DFT results

According to HSE06 on r2SCAN geometries, a Zn atom (neighbours O at 1.94, 1.99, 2.04 and 2.35 Å; nearest metal Ga at 2.96 Å; 6.34 Å from the defect) at an O vacancy holding one H (charge 0; as H on metal; the missing O was bonded to 1 In, 2 Ga and 1 Zn; nearest metals Ga at 1.8 Å, In at 2.5 Å, Ga at 2.6 Å, Zn at 2.6 Å and Zn at 3.3 Å) in a-InGaZnO4 at a low density of 5.53 g/cm³ (remark: a learned potential made the glass; it may ionize in a larger cell; this form is never the stable one in HSE06) has a net s spin on the atom (in its PAW sphere) of 0.003 electrons, a net p spin on the atom (in its PAW sphere) of 0.000 electrons and a net d spin on the atom (in its PAW sphere) of 0.001 electrons.